Computed values

- titanium(IV) carbide in Fm-3m, magnesium substituting for titanium (Mg_Ti), Δμ_i ≤ 0 and vacancy E_f ≥ 0 as the only bounds on the rich limits, no limits from other compounds: DFT-r2SCAN (remark: not checked against measurements) heat of solution of bulk magnesium at the Ti-rich limit 3.39 eV, heat of solution of bulk magnesium at the C-rich limit 2.58 eV
- diamond cubic elemental silicon in Fd-3m, substitutional chlorine dopant (Cl_Si), charge +2, spin 1/2, about C2v symmetry, nucleus: Si with 4 Si at 2.35 to 2.36 Å, 5.68 Å from the atom with the most spin, mean of 4 alike: DD-PBE0 on HSE06 geometries (remark: the isotropic part lacks core polarization) isotropic ²⁹Si hyperfine parameter A_iso -12.7 MHz, axial spin-dipolar term b of the ²⁹Si A-tensor (A∥ = a_iso + 2b) -1.02 MHz
- scandium trialuminide in Pm-3m, vacancy-mediated indium diffusion, on the Al sublattice, in a pair with one Al vacancy: PBEsol on r²SCAN geometries (remark: not checked against measurements; activation energies built on it missed their lab check) migration energy for three-dimensional diffusion 1.05 eV, highest transition-state energy among the impurity hops, referenced to the ground-state impurity–vacancy complex 0.85 eV
- the gas-phase reaction HfCl3(NHtBu) → HfCl3 + NHtBu: ωB97M(2)//PBE0-D3(BJ) (remark: not checked against measurements) BDE_298 440.2 kJ mol⁻¹
- gaseous Ru(iPr-fmd)2, iPr-fmd: N,N'-diisopropylformamidinato: r²SCAN-D4//PBE0-D3(BJ) E_BS(M_S = 0) − E(S = 1) 24.3 kJ mol⁻¹
- C in Fd-3m, in biaxial tension in (110), equal strains in the plane, free along its normal: DFT-r2SCAN length of the most stretched C–C bond at 10% biaxial strain 1.710 Å, length of the most stretched C–C bond at 12% biaxial strain 1.750 Å, length of the most stretched C–C bond at 14% biaxial strain 1.792 Å, length of the most stretched C–C bond at 16% biaxial strain 1.839 Å, length of the most stretched C–C bond at 18% biaxial strain 1.888 Å, length of the most stretched C–C bond at 20% biaxial strain 1.954 Å
- thermal Ru ALD (precursor: Ru(acac)2(CO)2, reactant: HCOOH, substrate: Ru(0001)), doses: 10 Pa for 2 s then 100 Pa for 10 s, with 5 s purges, acac: acetylacetonate: a mean-field microkinetic model on r²SCAN+rVV10//rev-vdW-DF2 (worse than guessing on published processes) (remark: this model missed its lab check; the model has no sink for the precursor's carbon, so any that stays limits growth) lower limit of the ALD temperature window (scanned from 50 to 400 °C) 400 °C
- bare GaAs (110) substrate, surface Ga atom (bonded to 3 As, and to Cl of the adsorbate; 0.3 Å below the adsorbate-free surface's top heavy atom) beside the adsorbed product of the step MoO2Cl2 → MoO2Cl* + Cl*, adsorption density 0.74 nm⁻²: r²SCAN+rVV10 (remark: the product may have lower forms) distance from Ga to its nearest bonded As neighbour 2.41 Å, maximum Ga–As bond length 2.63 Å, Ga–Cl bond length to the adsorbate 2.18 Å
- isolated system of one neutral potassium atom and one neutral lutetium atom, lowest-lying state found, unrestricted orbitals: scalar-relativistic PBE0 (remark: unlike r2SCAN's) net number of unpaired spins at a separation of 0.4 Å 0.00, net number of unpaired spins at a separation of 1.1 Å 2, net number of unpaired spins at a separation of 1.2 Å 2, net number of unpaired spins at a separation of 1.3 Å 2, net number of unpaired spins at a separation of 1.4 Å 2
- wurtzite aluminium nitride in P63mc, chlorine substituting for nitrogen (Cl_N), charge state +2, free-carrier scattering neglected, directionally averaged: HSE06 (partly with r²SCAN force constants) + T-matrix and Boltzmann transport (remark: the same calculation in r2SCAN missed its lab check on dopants that give free carriers; the defect's scattering is probably a little low) defect concentration giving Δκ_L/κ_L,0 = −10% at room temperature 5.6e+18 cm⁻³, defect concentration giving Δκ_L/κ_L,0 = −50% at room temperature 9.5e+19 cm⁻³
- 2H-moly disulfide in P63/mmc, nickel substituting for molybdenum (Ni_Mo), best-case growth conditions for incorporation, μ_Ni = -0.71 eV and μ_Mo = -2.27 eV with the elemental standard states as zero: r²SCAN+rVV10 with HSE06 band edges (remark: a lower state may be missing; the defect may not keep this charge in a larger cell; an unsure finite-size correction; not checked against measurements) charge-state -4 formation energy (E_F at the VB maximum) 8.59 eV
- In-Ga-Zn oxide (amorphous, 2:1:2 metal atomic ratio), O atom (bonded to 2 Ga and 1 Zn at 1.86 to 1.99 Å), defect-free, melt-quenched sample 1: LAK on r²SCAN geometries (remark: such values missed their lab check; a learned potential made the glass; the sign means little, as η is near 1) oxygen-17 quadrupolar coupling C_Q 3.72 MHz
- HF-assisted reaction of H2O with Si(OSiH3)3-F (a fluorinated SiO2 model cluster) that breaks the Si-F bond in aqueous solution, 3 added explicit waters, c(etchant) = 1 mol/L, associative path instead of the lowest path located: ωB97M-V/C-PCM//B3LYP-D4 (remark: this method missed its lab check) free energy of activation ΔG_act (25 °C, max. rise from reactants or any prior minimum) 96.0 kJ mol⁻¹
- gas-phase dissociation AlCl2(NMe2) → AlCl(NMe2) + Cl: PBE0-D3(BJ)//ωB97X-D3(BJ) (remark: not checked against measurements) bond dissociation energy (BDE) at 0 K 4.96 eV
- Cl⁻ + B(AsH3)⁺ ion-pair channel of gas-phase BCl(AsH3) under electron impact: CCSD(T)//ωB97X-D3(BJ) (remark: not checked against measurements; the neutral has a lower form) thermochemical threshold E_th(0 K) 8.16 eV
- Si0.5Ge0.5(100)-(2×1), with one Cl on each dimer atom, etch step (*Si)SiCl3 → *SiCl + SiCl2(g) (SiCl2 leaving; once the site has reacted with 2 HCl), 1.22 nm² surface cell: HSE06-D3(BJ)//r²SCAN+rVV10 (remark: not checked against measurements; includes the strain of a crowded layer; one random arrangement of the alloy) E_rxn to the adsorbed product state 1.12 eV
- dipalladium silicide in P-62m, freestanding 0.55 nm thick membrane with (0001) surface orientation, made, 3 atomic layers thick, each surface Pd/Si-terminated and cut 1.75 Å above the underlying Pd/Si layer, T = 300 K, current in the [1-100] direction: DFT-r2SCAN (remark: not checked against measurements) G_ball/W (ΔE_F = -0.2 eV) 2.67 G₀/nm, G_ball/W (ΔE_F = -0.1 eV) 3.38 G₀/nm, G_ball/W (ΔE_F = +0.1 eV) 6.41 G₀/nm, G_ball/W (ΔE_F = +0.2 eV) 6.12 G₀/nm
- Cu adatom on Al-terminated θ-CuAl2(211), most stable termination, unreconstructed: RPBE + transition-state theory with r²SCAN vibrations (remark: the same calculation in r2SCAN missed its lab check on pure metals' adatoms; a lower path may exist; this ideal face wouldn't be stable in equilibrium) log10 of the defect diffusion coefficient in cm²/s at 300 °C perpendicular to [-111] -9.4
- ZnO in the P63mc structure containing 5.9×10²⁰ hafnium impurities per cubic centimeter on 1.39% of the zinc lattice positions, periodically repeated neutral dopants, lattice constants fixed at the undoped r2SCAN values, no SOC: LAK on r²SCAN geometries (remark: not checked against measurements) avg. energy of the Hf d level in the CB (vs. VBM) 4.92 eV, energy above the valence band edge of the bottom of the conduction-band Hf d level 4.81 eV, E_top − E_VBM for the Hf d level in the conduction band 5.02 eV, electron filling of the hafnium d level resonant with the conduction band 0.0 %, Hf site-projected character of the CB-resonant Hf d state 62 %
- InP (F-43m) at 6.25% Ge occupancy of the P site (1.2×10²¹ Ge atoms per cm³), ordered doping with neutral centers, lattice parameters constrained to undoped r2SCAN+rVV10 values, excluding spin-orbit coupling: LAK on r²SCAN geometries (remark: not checked against measurements) rigid-band E_V − E_F of the undoped host at the same hole density 0.258 eV, rigid-band density of states at the Fermi level of the undoped host at the same hole concentration 7.5e+21 per eV per cm³
- Sc-substituted wurtzite GaN (16.7% cation-site substitution), σ = 0, single SQS configuration, Ga40Sc8N48: DFT-r2SCAN (remark: not checked against measurements) electromechanical coupling factor kt² 3.8 %
- TiN(111) terminated by a full O overlayer where the next N plane would sit, with one H per three O, dicarbonyl(cyclopentadienyl)(ethyl)ruthenium adsorbed, 0.93 nm² supercell: RPBE//r²SCAN+rVV10 (remark: not checked against measurements) adsorption energy for molecular (undissociated) adsorption, negative if favorable 0.23 eV
- 2H-tungsten(IV) sulfide in P63/mmc, ruthenium in an interstitial position (Ru_i): r²SCAN+rVV10 with HSE06 band edges (remark: a lower state may be missing) zero-phonon line (ZPL) for hole capture at q = -1 0.83 eV, relaxation energy for hole capture in charge state -1 0.11 eV, average vibrational quantum for hole capture by a center of charge -1 44 meV, lower bound on the Huang–Rhys factor S for hole capture in charge state -1 2.4, classical barrier ΔE_b for non-radiative hole capture in the -1 charge state 1.24 eV, full width at half maximum of the emission band at room temperature for hole capture at charge -1 0.19 eV
- NH3* + I* → NH2* + HI* on Cu(111): harmonic transition-state theory on optB88-vdW//rev-vdW-DF2 (remark: the same calculation in rev-vdW-DF2 missed its lab check on barriers; only an estimate, as no saddle converged) 200 °C forward rate constant per site at unit coverages, log10(k/s⁻¹) -8.4, 300 °C forward rate constant per site at unit coverages, log10(k/s⁻¹) -4.7, 400 °C forward rate constant per site at unit coverages, log10(k/s⁻¹) -2.1, log10 k_b (s⁻¹ per site, unit coverages) at 300 °C 12.4
- polar orthorhombic (Pca2_1) ZrO2, Ce on 12.5% of cation sites, dopants filling adjacent cation planes in turn, planes normal to the polar phase's c axis, unclamped Zr28Ce4O64 supercell, homogeneous polarization inversion via centrosymmetric Pbcm, O shifting across the cation planes: DFT-PBEsol (remark: the same calculation in r2SCAN+rVV10 missed its lab check; real films switch at far lower fields) ideal coercive field from the steepest point of the switching energy profile, forward 13.5 MV/cm, backward-switching intrinsic E_c, from the steepest gradient of the energy–polarization path 13.5 MV/cm
- F_ad on NiSi(111) (mixed Ni/Si termination), axes b < a < c, the most weakly bound atom of an adsorbed layer of 10.4 F atoms/nm² (8 per cell), with the others left on the surface, most stable site: rev-vdW-DF2 (remark: metastable, as a structure with a displaced host atom lies lower) perpendicular height of fluorine measured from the outermost atoms of the clean surface 1.47 Å, nearest-neighbor F–Si distance 1.64 Å, nearest-neighbor F–F distance between this atom and the rest of the layer 2.71 Å, F Bader charge -0.81 e
- gas-phase dissociation GaMe(NHMe)⁻ → Ga(NHMe) + CH3⁻: ωB97M-V//ωB97X-D3(BJ) (remark: not checked against measurements) dissociation energy at 0 K 2.27 eV
- O-transfer step from adsorbed HCO to the Ni(111) surface, HCO* → CH* + O*: harmonic transition-state theory on rev-vdW-DF2 (remark: this method missed its lab check on barriers) log10 of the rate constant of the forward reaction in s⁻¹ at 200 °C 2.9, log10 of the rate constant of the forward reaction in s⁻¹ at 300 °C 4.6, log10 of the rate constant of the forward reaction in s⁻¹ at 400 °C 5.8, log10 k_b (s⁻¹ per site, unit coverages) at 300 °C 0.5
- non-crystalline InGaZnO4, reaction Zn-O + H2O → Zn-OH + H-O of one molecule with one Zn-O bond, for one 1.97 Å Zn–O bond chosen for a low-energy transition state, attacked Zn bonded to 4 O, leaving O bonded to 2 Zn and 2 In at 84°, 113° and 166° to that bond: rev-vdW-DF2 on r²SCAN+rVV10 geometries (remark: barely checked against measurements; a learned potential made the glass; other bonds change too; probably about 0.2 eV too low, to judge by coupled cluster on molecules; the search is unsure in glasses with a metal; the attacked bond doesn't fully break) transition state energy E_TS (referenced to the free gas and pristine glass) 0.16 eV
- gaseous NbOBr2, name: dibromooxoniobium: PBE0-D3(BJ)//ωB97X-D3(BJ) (remark: not checked against measurements) vertical ionization energy 8.83 eV, AIE 8.44 eV, EA_v 2.03 eV, EA_ad 2.27 eV, VDE (anion) 2.52 eV
- SiGe (F-43m) with N on 6.25% of the Ge sites (1.5×10²¹ cm⁻³), ordered alloy, periodic array of neutral dopants, at the undoped r2SCAN lattice, a competing form, site symmetry -43m: DFT-r2SCAN (remark: not checked against measurements) ΔE relative to the most stable form with 3m site symmetry 0.30 eV, mean N nearest-neighbour bond length 2.047 Å, displacement of the N atom from its ideal lattice site 0.00 Å
- alpha-aluminum(III) oxide, beryllium substituting for aluminum (Be_Al), off-centre Be configuration, q = -1, n_def = 1 × 10^20 cm^-3, phonon–electron scattering omitted: r²SCAN + T-matrix and Boltzmann transport (remark: this method missed its lab check on dopants that give free carriers; the defect's scattering is probably a little low) mean phonon-defect scattering rate at 2 THz (force-constant perturbation only) 0.23 ns⁻¹, mean phonon-defect scattering rate at 3 THz (force-constant perturbation only) 1.6 ns⁻¹, mean phonon-defect scattering rate at 4 THz (force-constant perturbation only) 44 ns⁻¹, mean phonon-defect scattering rate at 6 THz (force-constant perturbation only) 40 ns⁻¹, mean phonon-defect scattering rate at 8 THz (force-constant perturbation only) 65 ns⁻¹, mean phonon-defect scattering rate at 12 THz (force-constant perturbation only) 92 ns⁻¹